hexagonal La2O3 (space group P-3m1), Sc on La's site, charge +1, spin 1/2, about Cs symmetry, nucleus: La with 7 O at 2.33 to 2.71 Å, 5.25 Å from the atom with the most spin, mean of 2 alike / r²SCAN on HSE06 geometries (remark: the isotropic part lacks core polarization) / A_iso(¹³⁹La): 1.12 MHz / anisotropic ¹³⁹La hyperfine coupling constant b (A∥ = a + 2b): 1.79 MHz
CH3CH2I on N(CH3)2-precovered Mo(110) (4.5 N(CH3)2/nm²), surface cell area 1.12 nm² / RPBE//rev-vdW-DF2 (remark: the same calculation in rev-vdW-DF2 missed its lab check on clean surfaces; the program warned about an electronic state; the layer rearranges into a higher form than its reference, and a lower one may exist) / adsorption energy (negative values indicate binding): 0.66 eV / shift in adsorption energy vs. the clean surface (positive if weaker): 1.21 eV
ordered Ga0.5Al0.5Sb (space group #115), Si at an interstitial site, ordered alloy / DD-RSH-CAM (remark: a lower state may be missing; a further charge may be stable; this method missed its lab check) / max. stable charge state q: 2 e
(101) facet of SiO2 (α-cristobalite) terminated by NH2 at an areal density of 4.9 nm⁻², band of the Si-N stretch of NH2 bonded to Si (mixed with the motion of the slab's own bonds; 7 modes per cell) at the reacting site before the step N-H* + HfCl4 → N-HfCl3* + HCl, cell area 1.6 nm² / HSE06-D3(BJ) (remark: one of several forms of this termination) / average bond length for the stretching mode: 1.705 Å
bare θ-TaN(0001), ending in Ta, O atom (in CH2O; bonded to H and C, and to Ta of the surface) of reacted HCOOH (split into CH2O (on Ta) and O (on Ta)), coverage 1.12 per nm² / RPBE ΔSCF on r²SCAN+rVV10 geometries (remark: not checked against measurements; the surface is metastable, as it has a lower form; other products may be lower) / O 1s CLS with the bare substrate's work function added, vs. gaseous HCOOH (O site bonded to H and C): -3.03 eV
Ru2Al3 (space group I4/mmm), Mo on Ru's site, rich limits set by the pure elements or spontaneous vacancies, ignoring other compounds / optB86b-vdW on r²SCAN geometries (remark: not checked against measurements) / solution energy of Mo under Ru-rich conditions, relative to bulk Mo: 1.93 eV / solution energy of Mo under Al-rich conditions, relative to bulk Mo: 0.26 eV
near-interfacial V_O defect with one H atom added, a-Al2O3 on a-InGaZnO4, distance from interface 2 into the amorphous Al2O3: 0.4 Å / HSE06 hybrid DFT (remark: one site in one model; one charge is only metastable; the passivant doesn't stay bonded at the defect; the defect moves or rebonds away from this site; includes a wider rearrangement of the stack; an unsure charge correction; its depth differs with its charge; this method missed its lab check) / defect level (+3/+2) above EV of a-InGaZnO4: 4.96 eV / defect level (+3/+1) above EV of a-InGaZnO4: 3.57 eV
AuAl2 (space group Fm-3m), free-standing 0.64 nm thick (110) film, 3 atomic layers, 300 K, current along [1-10] / r2SCAN meta-GGA (remark: not checked against measurements) / ballistic conductance per unit width at E − EF = -0.2 eV: 6.08 G₀/nm / ballistic conductance per unit width at E − EF = -0.1 eV: 5.93 G₀/nm / ballistic conductance per unit width at E − EF = +0.1 eV: 6.29 G₀/nm / ballistic conductance per unit width at E − EF = +0.2 eV: 6.65 G₀/nm
V_Si near the interface of SiO2 on strain-relaxed Si0.25Ge0.75(001), 1.0 Å into the Si0.25Ge0.75 from interface 1, at a site bonded to 1 Ge + 1 O + 2 Si, Fermi level at the VBM of Si0.25Ge0.75, against Si / r2SCAN meta-GGA (remark: one site in one model; includes a wider rearrangement of the stack; its rebonding leaves an atom further out short of a bond; not checked against measurements) / formation energy of the +1 charge state: 2.98 eV
extra cobalt atom in amorphous SiOₓ where x = 1.5, charge state 0, averaged over the lowest-energy site in each cell / r²SCAN+rVV10 on r²SCAN geometries (remark: not checked against measurements; the glass is a bond-switching model) / formation energy in the Co-rich limit (bulk Co reference): 2.14 eV / solution energy relative to a free cobalt atom: -2.75 eV
gaseous Ta(OOH)I4 / ωB97X-D3(BJ) / permanent dipole moment: 2.04 D
van der Waals bilayer of monolayer H-WTe2 on polar monolayer Ga2S3 in the α-In2Se3 structure, 1×1 on 1×1 cells, the polar layer strained to fit, as the polar layer's dipole switches from away from H-WTe2 to toward it / HSE06 on r²SCAN+rVV10 geometries (remark: not checked against measurements) / change in the valence band offset (H-WTe2's edge minus the polar layer's): -1.599 eV / change in the conduction band offset (H-WTe2's edge minus the polar layer's): -1.513 eV / change in the mean electrostatic potential at H-WTe2's atoms relative to the polar layer's: 1.584 V
amorphous gallium zinc oxide with an atomic Ga:Zn ratio of 2:1, Ga atom (neighbours O at 1.82, 1.83 and 1.86 Å; H at 1.60 Å; nearest metal Ga at 2.95 Å; 1.6 Å from the defect) at an O vacancy holding two H (charge 0; as two H on metals; the missing O was bonded to 2 Ga and 1 Zn; nearest metals Ga at 1.7 Å, Ga at 1.9 Å, Zn at 2.0 Å, Zn at 3.0 Å and Ga at 3.1 Å) / r²SCAN ΔSCF (remark: not checked against measurements; a learned potential made the glass) / Ga 2p chemical shift in binding energy, referenced to the average of all Ga sites in the defect-free film: -0.07 eV
metal–ferroelectric–metal stack (P4mm PbZr0.5Ti0.5O3 (001) film, VN (001) electrodes, short-circuited), 17 cation planes thick, ending in (Zr,Ti)O2, ordered alloy, rock-salt VN strained to fit the film, abrupt single-domain model, planes counted from the interface that the polarization points away from / r²SCAN+rVV10 (remark: not checked against measurements) / cation–anion polar displacement along the film normal in cation plane 1: 0.38 Å / cation–anion polar displacement along the film normal in cation plane 2: 0.42 Å / cation–anion polar displacement along the film normal in cation plane 3: 0.34 Å / cation–anion polar displacement along the film normal in cation plane 4: 0.45 Å / cation–anion polar displacement along the film normal in cation plane 5: 0.33 Å / cation–anion polar displacement along the film normal in cation plane 6: 0.45 Å
amorphous ZnSnO3 network, one H2O molecule, deepest energy well in a single cell, centered 2.42 Å from the closest atom of the undisturbed matrix, with a closest contact of 1.71 Å between H and O / rev-vdW-DF2 on r²SCAN+rVV10 geometries (remark: not checked against measurements; a learned potential made the glass; for the intact gas, which may also react with the glass; the energy may include a settling of the glass; a lower site may be missing) / binding energy of the dissolved species in the host (free gas as zero, negative if bound): -0.43 eV
aqueous-phase F⁻ attack that cleaves the Si–N bond of the SiN_x model cluster Si(NH2)3-NH2, no further explicit waters, etchant at 1 mol/L, associative path / ωB97M-V/SMD//B3LYP-D4 (remark: this method missed its lab check; with so few waters the separated reactants lie too high, so the etchant seems too reactive) / electronic complexation energy (reactant complex minus separated reactants): -16.4 kJ/mol / electronic energy ΔE of the first TS (formation of the silicon-fluorine bond) with the isolated reactants as zero: 2.3 kJ/mol / relative electronic energy of the adduct intermediate (separated reactants set to zero): -24.2 kJ/mol / relative electronic energy of TS2 (Si-N scission, separated reactants as zero): 91.7 kJ/mol / relative electronic energy of the product complex (separated reactants set to zero): 31.9 kJ/mol
zinc-blende Si0.5Ge0.5, vacancy–P complex (V_Si–P_Si), atomically ordered alloy, net magnetization 2 μB/cell (q = -1), 1 μB/cell (q = -2) / HSE06 hybrid DFT (remark: the same atoms are lower as another defect; the spin is unsure; such values missed their lab check) / FWHM at 0 K of the luminescence from electron capture by a centre of charge -1: 0.09 eV / spectral width of the emission at T = 0 K (h⁺ capture, initial q = -2): 0.11 eV
amorphous indium zinc oxide with an atomic In:Zn ratio of 1:2, O atom (neighbours Zn at 1.98 Å (which has 4 O), Zn at 2.05 Å (4 O), Zn at 2.09 Å (5 O), In at 2.33 Å (5 O)), pristine, quenched model 5 / r2SCAN meta-GGA (remark: not checked against measurements; a learned potential made the glass) / ΔEB(O 1s, initial state) with respect to the pristine-film O average: -0.26 eV
Ru(0001), with a full layer of H in fcc hollows, In atom (in a molecule with no bond to the surface; bonded to 3 C) of intact adsorbed InMe3, coverage 0.99 per nm² / PBEsol ΔSCF on r²SCAN+rVV10 geometries (remark: its lab check passed, but had no case like this; its calibration, in a metal, may not carry over; a charge-transfer final state, so the main line may lie higher) / binding energy of the In 3d5/2 photoemission line (zero at the Fermi level, calibrated using one measured line): 443.44 eV
zirconium trialuminide (space group #139), free-standing [100] nanowire (d = 0.94 nm), D0_23, 16-atom axial repeat (Al12Zr4), T = 300 K, axial transport / RPBE on rescaled r²SCAN geometries (remark: not checked against measurements; its moments gain little, and may vanish with more k-points) / Sharvin conductance: 5.37 G₀ / ballistic conductance per unit area: 0.591 ×10¹⁵ S/m² / ratio of ballistic conductance per cross-sectional area to that of the bulk: 1.38 / bulk-normalized conductivity (CRTA, same τ as bulk): 0.605 / G↑/(G↑ + G↓) in the ballistic limit (↑ = majority spin): 65 %
amorphous mixed oxide of indium, gallium and zinc in the atomic proportions 3:2:1, O atom (bonded to 4 In; 2.53 Å from the defect) at an O vacancy (charge +2; the missing O was bonded to 4 In; nearest metals In at 2.4 Å, In at 2.4 Å, In at 2.6 Å, In at 2.7 Å and Ga at 3.3 Å) / LAK on r²SCAN geometries (remark: such values missed their lab check; a learned potential made the glass; includes a lasting rearrangement of the glass) / ¹⁷O NMR quadrupolar coupling parameter C_Q: 4.64 MHz
the reaction Si3H8* → SiH3SiH2* + SiH3* on Ni/Si-terminated NiSi(111) precovered with 1.9 dmap per nm², 1.54 nm² cell, dmap: 1-dimethylamino-2-propoxide / harmonic transition-state theory on r²SCAN+rVV10//rev-vdW-DF2 (remark: the same calculation in rev-vdW-DF2 missed its lab check on clean surfaces' barriers; the layer has a lower arrangement that the search missed; getting through the layer probably has a higher barrier; only an estimate, as no saddle converged) / lg(k_rev/s⁻¹) at 300 °C, site-normalised, unit coverages: -4.4 / log10 of the reactive sticking probability at 300 °C, assuming no blocking by the layer: -4.9
Bi adatom on bare RuAl(110) / r²SCAN+rVV10 (remark: this method missed its lab check on barriers; the program warned about an electronic state; the slab's magnetism may be an artefact) / Ea for hopping along the fast-diffusion direction: 0.569 eV
gallium nitride, N–Mn complex (N_i–Mn_Ga), charge 0, spin 5/2, about C1 symmetry, nucleus: Ga with 4 N at 1.85 to 1.92 Å, 3.62 Å from the atom with the most spin / PBEsol on HSE06 geometries (remark: a state with opposed spins is lower; not HSE06's ground state; the isotropic part lacks core polarization) / isotropic hyperfine parameter a(⁶⁹Ga): -14.5 MHz / anisotropic part (A∥ − a_iso)/2 of the ⁶⁹Ga hyperfine interaction: -0.81 MHz
amorphous gallium zinc oxide with an atomic Ga:Zn ratio of 1:1, Ga atom (bonded to 4 O at 1.80 to 1.89 Å), pristine, quenched model 5 / r2SCAN meta-GGA (remark: such values missed their lab check; a learned potential made the glass) / ⁷¹Ga QCC (C_Q): -18.7 MHz / electric field gradient asymmetry parameter: 0.70
interstitial O in amorphous In-Ga-Zn oxide (In:Ga:Zn = 10:1:1), at a site where it rests at charge 0 as a peroxide ion, with O bonded to In at 2.12 Å, Ga at 2.15 Å, and O bonded to In at 2.17 Å, In at 2.18 Å / DD-PBE0 (remark: a learned potential made the glass; not checked against measurements, and a related check on crystals missed; a single hole may be bound too weakly; one site in one model; includes a lasting rearrangement of the glass; a lower form of another sort isn't counted) / double acceptor level (-2/-1) below Ec: 1.35 eV / double acceptor level (-2/-1) above Ev: 1.35 eV
HF2⁻-induced splitting of Sn(OH)-OSnOH (SnO model cluster) at its Sn–O bond under aqueous conditions, extra explicit waters: 3, etchant: 1 M, path: new group binds to the metal first / ωB97M-V/C-PCM//B3LYP-D4 (remark: this method missed its lab check; the change with temperature is unreliable; rough, as its top isn't a saddle; the metal has fewer neighbors than in many solids, so may react far more easily than its film; the metal may hold too few waters; ωB97M-V's barriers on metals are below measured ones; forms with a further bridge, which can be much lower, were left out) / log10 of the Eyring rate constant per bond (s⁻¹) at 80 °C and 1 M etchant: 7.5
aqueous dissociation ([Ti(C6H7O7)(OH)(H2O)3]^2+ = [Ti(C6H6O7)(OH)(H2O)2]^+ + H2O + H^+), ligand, in any protonation state: citrate / LC-ωPBE-D3(BJ)/SMD//B3LYP-D4 with no outer waters and a literature proton hydration energy (remark: the same calculation in ωB97M-V/SMD missed its lab check; the method's mean absolute error on like measurements is 4.1 log units) / pK_a at 25 °C: -8.4
anatase TiO2 co-doped with 1 Al and 1 V on Ti sites per 16 formula units, most stable configuration found, fully relaxed, Pm symmetry, ideal anatase axes, a ≤ b / GGA-PBEsol (remark: the same calculation in PBEsol on the r2SCAN+rVV10 structure missed its lab check) / ε∞ along a: 6.76 / ε∞ along b: 6.68 / clamped-ion dielectric constant in the c direction: 6.28
substitutional Nb at the Al site 2.1 Å below the Al/Co-terminated CoAl(110) surface / RPBE on rescaled rev-vdW-DF2 geometries (remark: the same calculation in rev-vdW-DF2 missed its lab check on pure metals) / Nb_Al defect formation energy with chemical potentials from solid Nb and solid Al: 0.44 eV / energy of segregation from the corresponding site 4.1 Å deep to this site (negative if favorable): -0.41 eV
cobalt monosilicide (space group #198), interstitial He (He_i) diffusion / RPBE on rescaled r²SCAN geometries (remark: not checked against measurements) / activation barrier for 3D migration neglecting zero-point vibrational energy: 0.24 eV / migration energy Em for three-dimensional diffusion including r2SCAN ZPE: 0.21 eV
titanium disilicide (space group #63), Pt dopant on a Ti site, chemical potentials bounded by the elemental phases or spontaneous vacancy formation, competing compounds not considered / PBEsol on r²SCAN geometries (remark: not checked against measurements) / solution energy of Pt under Ti-rich conditions, relative to bulk Pt: 2.74 eV / solution energy of Pt under Si-rich conditions, relative to bulk Pt: 0.72 eV